DFT results

## triclinic SnBi3Sb6 (#1)
r²SCAN+rVV10 results
modulus of rigidity (G): 17 GPa
Young's modulus (Y): 45 GPa

## tetragonal ZnGaAlS4 (#82)
r²SCAN results
modulus of rigidity (G): 31 GPa
Young's modulus (Y): 78 GPa

## trigonal Ge2SbAs3 (#156)
r²SCAN+rVV10 results
modulus of rigidity (G): 18 GPa
Young's modulus (Y): 44 GPa

## realgar (arsenic monosulfide) (#14)
r²SCAN+rVV10 results
modulus of rigidity (G): 7 GPa
Young's modulus (Y): 19 GPa

## PtSiS (P213)
r²SCAN+rVV10 results
modulus of rigidity (G): 94 GPa
Young's modulus (Y): 237 GPa

## tetragonal PaMgCAs (#129)
r²SCAN results
modulus of rigidity (G): 41 GPa
Young's modulus (Y): 105 GPa

## cubic LiZrCoSi (#216)
r²SCAN results
modulus of rigidity (G): 91.6 GPa
Young's modulus (Y): 228 GPa

## trigonal Ti2Ag5C (#164)
r²SCAN results
modulus of rigidity (G): 42 GPa
Young's modulus (Y): 111 GPa

## cubic MgRhTe (#216)
r²SCAN+rVV10 results
modulus of rigidity (G): 38 GPa
Young's modulus (Y): 102 GPa

## La3Ag (Pm-3m)
r²SCAN+rVV10 results
modulus of rigidity (G): 12 GPa
Young's modulus (Y): 32 GPa

## LiZrTe2 (P-3m1)
r²SCAN+D4 results
modulus of rigidity (G): 31 GPa
Young's modulus (Y): 76 GPa

## NbMoO5 (Cm)
r²SCAN+U results
modulus of rigidity (G): 50 GPa
Young's modulus (Y): 134 GPa

## Zr2AsSe (P4/mmm)
r²SCAN results
modulus of rigidity (G): 55 GPa
Young's modulus (Y): 143 GPa

## tetragonal BiScSe (#129)
r²SCAN+rVV10 results
modulus of rigidity (G): 35 GPa
Young's modulus (Y): 87 GPa

## tau-manganese aluminum
r²SCAN results
modulus of rigidity (G): 83 GPa
Young's modulus (Y): 193 GPa

## cubic RbMnN2 (#227)
r²SCAN results
modulus of rigidity (G): 44 GPa
Young's modulus (Y): 119 GPa